{"formula": "PtMo2Se2Te4", "sg": "P-6m2", "case": "biaxially strained by -2% in the (0001) plane", "xc": "r2SCAN+rVV10", "near-Fermi-level density of states (DOS, window half-width ≈ 0.2 eV) [states/eV per atom]": 0.360, "energy relative to the unstrained structure [meV/atom]": 8.612, "mean in-plane stress σ∥ (positive = tensile) [GPa]": -2.758}
{"formula": "PtCuZn4", "sg": "C2/m", "xc": "DFT-r2SCAN", "near-Fermi-level density of states (DOS, window half-width ≈ 0.2 eV) [states/eV per atom]": 0.283, "modulus of rigidity (Hill average) [GPa]": 35.76, "isotropic Young's modulus in the Voigt–Reuss–Hill (VRH) scheme [GPa]": 98.76, "ν_VRH": 0.381, "isotropic aggregate VP [km/s]": 4.182, "vt (polycrystal) [km/s]": 1.835}